We ran hybrid DFT (HSE06) on $\mathrm{Re_{Hf}}$ in ferroelectric orthorhombic HfO$_{2}$ (remark: a further charge may be stable) and found that its lowest stable charge state is -5 e.
We ran hybrid DFT (HSE06) on interstitial Ni in BiSbTe3 (space group P2/m) (an ordered alloy) (remark: a lower state may be missing; a further charge may be stable; this method missed its lab check) and found that its lowest stable charge state is 0.00 e.
We ran DD-RSH-CAM on $\mathrm{Cu_{Mo}}$ in 3R-MoS$_{2}$ (space group #160) (remark: this method missed its lab check) and found that its lowest stable charge state is -2 e.
When $\mathrm{Pt_{i}}$ in ordered In$_{0.25}$Al$_{0.75}$As (space group #215) (alloy with an ordered atomic arrangement) is calculated with DD-RSH-CAM (remark: a lower state may be missing; a charge may not be stable; this method missed its lab check), the lowest stable charge state is -1 e.
We ran DD-RSH-CAM on $\mathrm{Re_{Y}}$ in YAG (Y$_{3}$Al$_{5}$O$_{12}$) and found that its lowest stable charge state is -2 e.
When Ca on Al's site in GaAl7N8 (space group Cm) (an ordered alloy, on the 2a site with 4 N neighbours at a mean 1.90 Å) is calculated with DD-RSH-CAM (remark: a lower state may be missing; a further charge may be stable; this method missed its lab check), the lowest stable charge state is -1 e.
When $\mathrm{Ca_{Sc}}$ in bixbyite Sc$_{2}$O$_{3}$ (at the 8a Wyckoff position with 6 O nearest neighbours, average distance 2.12 Å) is calculated with hybrid DFT (HSE06) (remark: not checked against measurements), the lowest stable charge state is -1 e.
We ran DD-RSH-CAM on interstitial C in ZrO2 (space group P42/nmc) (remark: a lower state may be missing; a further charge may be stable; this method missed its lab check) and found that its lowest stable charge state is -2 e.
When interstitial F in cubic La2O3 (space group Ia-3) is calculated with r2SCAN with HSE06 band edges (remark: a lower state may be missing), the lowest stable charge state is -1 e.
When Na on Mo's site in 2H-MoTe2 (space group P63/mmc) is calculated with hybrid DFT (HSE06) (remark: a charge may not be stable; a further charge may be stable), the lowest stable charge state is -2 e.
When $\mathrm{Ag_{Ge}}$ in ordered GeSe$_{0.75}$S$_{0.25}$ (space group #2) (ordered alloy, Wyckoff 2i, site coordination 1 S + 2 Se, d$_{avg}$ = 2.53 Å) is calculated with r2SCAN+rVV10 with HSE06 band edges (remark: a charge may not be stable; a lower state may be missing; a further charge may be stable; this method missed its lab check), the lowest stable charge state is -3 e.
When $\mathrm{Mn_{i}}$ in Al$_{7}$BN$_{8}$ (space group #8) (alloy with an ordered atomic arrangement) is calculated with DD-RSH-CAM (remark: a lower state may be missing; a further charge may be stable; the carriers may be the host's own; a charge may not be stable; this method missed its lab check), the lowest stable charge state is -3 e.
We ran hybrid DFT (HSE06) on $\mathrm{Zn_{i}}$ in ordered Ga$_{0.75}$Al$_{0.25}$P (space group #215) (alloy with an ordered atomic arrangement) (remark: a further charge may be stable; a lower state may be missing; the guest may have taken a host atom's site; this method missed its lab check) and found that its lowest stable charge state is 0.00 e.
We ran DD-RSH-CAM on $\mathrm{Be_{Zn}}$ in Zn$_{2}$SnO$_{4}$ (space group #91) (at the 4a Wyckoff position with 6 O nearest neighbours, average distance 2.13 Å) and found that its lowest stable charge state is 0.00 e.
We ran r2SCAN+rVV10 with HSE06 band edges on $\mathrm{Mn_{Bi}}$ in rhombohedral Bi$_{2}$Se$_{3}$ (remark: this method missed its lab check) and found that its lowest stable charge state is -1 e.
We ran r2SCAN with HSE06 band edges on $\mathrm{Er_{Be}}$ in wurtzite BeO (space group #186) (remark: this method missed its lab check) and found that its lowest stable charge state is -3 e.